Formula & Space group & System & Theory & Remark & Result \\
\hline
diamond cubic Si & Fd-3m & interstitial N, charge -1, no free-carrier scattering & r2SCAN + T-matrix and Boltzmann transport & this method missed its lab check on dopants that give free carriers; rough, as an atom is too loosely held to be harmonic; its structure depends on the supercell's size & 300 K lattice thermal conductivity at a defect density of 1E17 cm-3 164 W/(m·K); 300 K lattice thermal conductivity at a defect density of 1E18 cm-3 161 W/(m·K); phonon thermal conductivity at 300 K and a defect density of 1 × 10¹⁹ cm⁻³ 148 W/(m·K); 300 K lattice thermal conductivity at a defect density of 1E20 cm-3 99.9 W/(m·K); κ_L at 300 K with 1 × 10²¹ defects/cm³ 43.8 W/(m·K) \\
β-Ga2O3 & C2/m & Pb on Ga's site, octahedral Ga site, charge +1, no free-carrier scattering, 1e20 defects/cm³, averaged over directions & HSE06 (partly with r2SCAN force constants) + T-matrix and Boltzmann transport & the same calculation in r2SCAN missed its lab check on dopants that give free carriers & κ_L (300 K, defect mass perturbation only) 13.3 W/(m·K) \\
zinc-blende GaSb & F-43m & hydrogen interstitial (H_i), charge +1, no free-carrier scattering & r2SCAN + T-matrix and Boltzmann transport & this method missed its lab check on dopants that give free carriers; the defect's scattering is probably a little low; rough, as an atom is too loosely held to be harmonic & 300 K lattice thermal conductivity at a defect density of 1E17 cm-3 36.2 W/(m·K); 300 K lattice thermal conductivity at a defect density of 1E18 cm-3 36.0 W/(m·K); phonon thermal conductivity at 300 K and a defect density of 1 × 10¹⁹ cm⁻³ 34.3 W/(m·K); 300 K lattice thermal conductivity at a defect density of 1E20 cm-3 25.9 W/(m·K); κ_L at 300 K with 1 × 10²¹ defects/cm³ 12.5 W/(m·K) \\
GaInZnO4 & R3m & magnesium-for-zinc substitution (MgZn), ordered model, neutral, 1e20 defects/cm³ & PBEsol (partly with r2SCAN force constants) + T-matrix and Boltzmann transport & the same calculation in r2SCAN missed its lab check; the real, disordered material conducts heat much less well & c-axis lattice thermal conductivity κ_L at 300 K 16.3 W/(m·K) \\
B4 ZnO & - & cerium-for-zinc substitution (CeZn), charge +2, no free-carrier scattering, 1e20 defects/cm³, averaged over directions & r2SCAN + T-matrix and Boltzmann transport & this method missed its lab check on dopants that give free carriers; the defect's scattering is probably a little low & LTC at 300 K with the defect modelled solely by changes in interatomic force constants 25.4 W/(m·K) \\
3C-SiC & - & vanadium-for-carbon substitution, charge +1, 2 unpaired electrons, V relaxed off the site, like an interstitial beside a vacancy, no free-carrier scattering, 1e20 defects/cm³ & HSE06 (partly with r2SCAN force constants) + T-matrix and Boltzmann transport & the same calculation in r2SCAN missed its lab check on dopants that give free carriers; the defect's scattering is probably a little low; leaves out scattering by the defect's spin or reorientation; may not be converged in the phonon mesh & LTC at 300 K with the defect modelled solely by changes in interatomic force constants 172 W/(m·K) \\
zinc-blende ZnSe & - & silicon-for-selenium substitution (SiSe), neutral, 2 unpaired electrons & r2SCAN + T-matrix and Boltzmann transport & this method missed its lab check; leaves out scattering by the defect's spin or reorientation; rough, as its electronic state depends on the k-points & 300 K lattice thermal conductivity at a defect density of 1E17 cm-3 18.1 W/(m·K); 300 K lattice thermal conductivity at a defect density of 1E18 cm-3 17.6 W/(m·K); phonon thermal conductivity at 300 K and a defect density of 1 × 10¹⁹ cm⁻³ 15.0 W/(m·K); 300 K lattice thermal conductivity at a defect density of 1E20 cm-3 9.09 W/(m·K); κ_L at 300 K with 1 × 10²¹ defects/cm³ 3.35 W/(m·K) \\
MgO & Fm-3m & Zr on Mg's site, charge +1, 1 unpaired electron, no free-carrier scattering, 1e20 defects/cm³ & r2SCAN + T-matrix and Boltzmann transport & this method missed its lab check on dopants that give free carriers; the defect's scattering is probably a little low; leaves out scattering by the defect's spin or reorientation & κ_L (300 K, boundary MFP 20 nm) 15.9 W/(m·K); κ_L (300 K, boundary MFP 100 nm) 23.7 W/(m·K); κ_L (300 K, boundary MFP 1000 nm) 31.1 W/(m·K) \\
cubic BAs & F-43m & S on As's site, neutral, 1 unpaired electron, 1e20 defects/cm³ & HSE06 (partly with r2SCAN force constants) + T-matrix and Boltzmann transport & the same calculation in r2SCAN missed its lab check; leaves out scattering by the defect's spin or reorientation; from a small supercell, whose images affect the defect strongly; the force constants are rough & κ_L (300 K, defect mass perturbation only) 286 W/(m·K); LTC at 300 K with the defect modelled solely by changes in interatomic force constants 178 W/(m·K) \\
corundum (Al$_2$O$_3$) & - & Bi replacing Al, charge +2, no free-carrier scattering, 1e20 defects/cm³, averaged over directions & HSE06 (partly with r2SCAN force constants) + T-matrix and Boltzmann transport & the same calculation in r2SCAN missed its lab check on dopants that give free carriers; may not be converged in the phonon mesh & κ_L (300 K, defect mass perturbation only) 26.2 W/(m·K) \\
c-BN & - & cobalt-for-boron substitution (CoB), neutral, 2 unpaired electrons, 1e20 defects/cm³ & r2SCAN + T-matrix and Boltzmann transport & this method missed its lab check; leaves out scattering by the defect's spin or reorientation; rough, as its electronic state depends on the k-points; the force constants are rough & κ_L (300 K, defect mass perturbation only) 373 W/(m·K); LTC at 300 K with the defect modelled solely by changes in interatomic force constants 359 W/(m·K) \\
beta-Si3N4 & P6_3/m & cadmium-for-silicon substitution (CdSi), charge -2, no free-carrier scattering, 1e20 defects/cm³, averaged over directions & r2SCAN + T-matrix and Boltzmann transport & this method missed its lab check on dopants that give free carriers; this method makes the pure crystal's conductivity far too high & κ_L (300 K, defect mass perturbation only) 89.0 W/(m·K) \\
cubic diamond (C) & - & chromium substitutional (CrC), charge +1, 1 unpaired electron, no free-carrier scattering, 1e20 defects/cm³ & r2SCAN + T-matrix and Boltzmann transport & this method missed its lab check on dopants that give free carriers; leaves out scattering by the defect's spin or reorientation; rough, as its electronic state depends on the k-points; sensitive to a small gap between the defect's levels & κ_L (300 K, boundary MFP 20 nm) 59.9 W/(m·K); κ_L (300 K, boundary MFP 100 nm) 151 W/(m·K); κ_L (300 K, boundary MFP 1000 nm) 263 W/(m·K) \\
bixbyite In2O3 & Ia-3 & Ca on In's site, C2-symmetric In site, charge +1, no free-carrier scattering, 1e20 defects/cm³ & r2SCAN + T-matrix and Boltzmann transport & this method missed its lab check on dopants that give free carriers & κ_L (300 K, defect mass perturbation only) 13.0 W/(m·K) \\
diamond-cubic Ge & Fd-3m & Sr on Ge's site, charge -2, Sr relaxed off the site, like an interstitial beside a vacancy, no free-carrier scattering, 1e20 defects/cm³ & HSE06 (partly with r2SCAN force constants) + T-matrix and Boltzmann transport & the same calculation in r2SCAN missed its lab check on dopants that give free carriers; from a small supercell, whose images affect the defect strongly; rough, as an atom is too loosely held to be harmonic & κ_L (300 K, defect mass perturbation only) 65.4 W/(m·K); LTC at 300 K with the defect modelled solely by changes in interatomic force constants 20.6 W/(m·K) \\
cubic BP & - & tungsten-for-boron substitution (WB), neutral, 1 unpaired electron & HSE06 (partly with r2SCAN force constants) + T-matrix and Boltzmann transport & the same calculation in r2SCAN missed its lab check; leaves out scattering by the defect's spin or reorientation; rough, as its electronic state depends on the k-points; the force constants are rough & 300 K lattice thermal conductivity at a defect density of 1E17 cm-3 526 W/(m·K); 300 K lattice thermal conductivity at a defect density of 1E18 cm-3 476 W/(m·K); phonon thermal conductivity at 300 K and a defect density of 1 × 10¹⁹ cm⁻³ 313 W/(m·K); 300 K lattice thermal conductivity at a defect density of 1E20 cm-3 112 W/(m·K) \\
2H-AlN & - & silver-for-aluminum substitution (AgAl), charge +1, 3 unpaired electrons, no free-carrier scattering, 1e20 defects/cm³, averaged over directions & PBEsol (partly with r2SCAN force constants) + T-matrix and Boltzmann transport & the same calculation in r2SCAN missed its lab check on dopants that give free carriers; the defect's scattering is probably a little low; leaves out scattering by the defect's spin or reorientation; from a small supercell, whose images affect the defect strongly & LTC at 300 K with the defect modelled solely by changes in interatomic force constants 160 W/(m·K) \\
monoclinic HfO2 & - & arsenic-for-oxygen substitution (AsO), threefold O site, charge +1, As relaxed off the site, like an interstitial beside a vacancy, no free-carrier scattering, 1e20 defects/cm³, averaged over directions & r2SCAN + T-matrix and Boltzmann transport & this method missed its lab check on dopants that give free carriers; the host's anharmonic force constants fit less well than usual & κ_L (300 K, defect mass perturbation only) 12.5 W/(m·K) \\
zinc-blende Ge0.5Si0.5 & - & gold interstitial (Au_i), ordered model, charge +1, no free-carrier scattering, 1e20 defects/cm³ & HSE06 (partly with r2SCAN force constants) + T-matrix and Boltzmann transport & the same calculation in r2SCAN missed its lab check on dopants that give free carriers; may not be converged in the phonon mesh; the real, disordered material conducts heat much less well; rough, as an atom is too loosely held to be harmonic & κ_L (300 K, boundary MFP 20 nm) 6.99 W/(m·K); κ_L (300 K, boundary MFP 100 nm) 12.4 W/(m·K); κ_L (300 K, boundary MFP 1000 nm) 18.0 W/(m·K) \\
zinc-blende AlAs & F-43m & chromium-for-aluminum substitution (CrAl), charge -1, 4 unpaired electrons, no free-carrier scattering, 1e20 defects/cm³ & PBEsol (partly with r2SCAN force constants) + T-matrix and Boltzmann transport & the same calculation in r2SCAN missed its lab check on dopants that give free carriers; the defect's scattering is probably a little low; leaves out scattering by the defect's spin or reorientation; from a small supercell, whose images affect the defect strongly; sensitive to a small gap between the defect's levels & LTC at 300 K with the defect modelled solely by changes in interatomic force constants 20.4 W/(m·K) \\
cubic InAs & F-43m & gold-for-indium substitution (AuIn), neutral, 2 unpaired electrons & PBEsol (partly with r2SCAN force constants) + T-matrix and Boltzmann transport & the same calculation in r2SCAN missed its lab check; leaves out scattering by the defect's spin or reorientation; from a small supercell, whose images affect the defect strongly; the host's gap nearly or wholly closes in this functional & 300 K lattice thermal conductivity at a defect density of 1E17 cm-3 20.7 W/(m·K); 300 K lattice thermal conductivity at a defect density of 1E18 cm-3 20.1 W/(m·K); phonon thermal conductivity at 300 K and a defect density of 1 × 10¹⁹ cm⁻³ 16.7 W/(m·K); 300 K lattice thermal conductivity at a defect density of 1E20 cm-3 9.45 W/(m·K); κ_L at 300 K with 1 × 10²¹ defects/cm³ 3.96 W/(m·K) \\
sphalerite ZnTe & - & tellurium vacancies, charge +2, no free-carrier scattering, 1e20 defects/cm³ & PBEsol (partly with r2SCAN force constants) + T-matrix and Boltzmann transport & the same calculation in r2SCAN missed its lab check on dopants that give free carriers; the defect's scattering is probably a little low; a lower structure may have been missed; this charge state may not be the stable one & κ_L (300 K, boundary MFP 20 nm) 1.92 W/(m·K); κ_L (300 K, boundary MFP 100 nm) 3.15 W/(m·K); κ_L (300 K, boundary MFP 1000 nm) 4.89 W/(m·K) \\
tetragonal rutile SnO2 & - & chlorine-for-oxygen substitution (ClO), charge +1, no free-carrier scattering, averaged over directions & HSE06 (partly with r2SCAN force constants) + T-matrix and Boltzmann transport & the same calculation in r2SCAN missed its lab check on dopants that give free carriers; the defect's scattering is probably a little low; rough, as an atom is too loosely held to be harmonic & 300 K lattice thermal conductivity at a defect density of 1E17 cm-3 47.7 W/(m·K); 300 K lattice thermal conductivity at a defect density of 1E18 cm-3 47.6 W/(m·K); phonon thermal conductivity at 300 K and a defect density of 1 × 10¹⁹ cm⁻³ 46.4 W/(m·K); 300 K lattice thermal conductivity at a defect density of 1E20 cm-3 38.5 W/(m·K); κ_L at 300 K with 1 × 10²¹ defects/cm³ 19.3 W/(m·K) \\
zinc-blende InP & F-43m & K on In's site, charge -2, K relaxed off the site, no free-carrier scattering & PBEsol (partly with r2SCAN force constants) + T-matrix and Boltzmann transport & the same calculation in r2SCAN missed its lab check on dopants that give free carriers; the defect's scattering is probably a little low & 300 K lattice thermal conductivity at a defect density of 1E17 cm-3 50.2 W/(m·K); 300 K lattice thermal conductivity at a defect density of 1E18 cm-3 44.1 W/(m·K); phonon thermal conductivity at 300 K and a defect density of 1 × 10¹⁹ cm⁻³ 28.1 W/(m·K); 300 K lattice thermal conductivity at a defect density of 1E20 cm-3 13.0 W/(m·K); κ_L at 300 K with 1 × 10²¹ defects/cm³ 4.89 W/(m·K) \\
zinc-blende GaAs & F-43m & tin-for-arsenic substitution (SnAs), charge +1, 2 unpaired electrons, no free-carrier scattering & r2SCAN + T-matrix and Boltzmann transport & this method missed its lab check on dopants that give free carriers; the defect's scattering is probably a little low; leaves out scattering by the defect's spin or reorientation; rough, as its electronic state depends on the k-points; sensitive to a small gap between the defect's levels & 300 K lattice thermal conductivity at a defect density of 1E17 cm-3 42.5 W/(m·K); 300 K lattice thermal conductivity at a defect density of 1E18 cm-3 42.0 W/(m·K); phonon thermal conductivity at 300 K and a defect density of 1 × 10¹⁹ cm⁻³ 38.2 W/(m·K); 300 K lattice thermal conductivity at a defect density of 1E20 cm-3 24.6 W/(m·K); κ_L at 300 K with 1 × 10²¹ defects/cm³ 10.2 W/(m·K) \\
wurtzite GaN & P63mc & Au on Ga's site, charge -2, no free-carrier scattering, 1e20 defects/cm³, averaged over directions & PBEsol (partly with r2SCAN force constants) + T-matrix and Boltzmann transport & the same calculation in r2SCAN missed its lab check on dopants that give free carriers; from a small supercell, whose images affect the defect strongly; rough, as an atom is too loosely held to be harmonic & κ_L (300 K, defect mass perturbation only) 105 W/(m·K) \\